formula; system; theory; remark; ΔZPE_rxn (separated reactants → product) [eV]
Si(100)(2×1) with two F atoms per dimer (one on each Si); "etch step (*Si)2(*SiF)SiF + F2(g) → (*Si)(*SiF)SiF2 + *SiF (F2 breaking the Si-Si back bond; doped with P; P in place of a subsurface Si, two bonds from the site), 1.18 nm² surface cell"; r²SCAN+rVV10; "a state is metallic, and so sensitive to the k-mesh; for very heavy doping, and the dopant's effect is uncertain by about 0.1 eV"; 0.07